DFT results

Q: What does r2SCAN+rVV10 give for SiH3(NEt2) adsorbed on amorphous HfO2 with 6.7 OH per nm² (coverage 0.84 × 10¹⁴ cm⁻², molecular state) (remark: one small patch, and a learned potential made the glass)?
A: The closest bonding distance of adsorbate N to surface Hf is 2.68 Å, the largest change in Si-N bond length on adsorption is 0.061 Å, the largest change in C-N bond length on adsorption is 0.036 Å and the largest change in Si-H bond length on adsorption is -0.010 Å.

Q: What does rev-vdW-DF2 give for N2 adsorbed on Si-terminated HfSi(210) (axes b < c < a)?
A: The shortest interfacial N–Hf bond, adsorbate N to surface Hf is 2.27 Å and the d_N–N of the adsorbed species is 1.11 Å.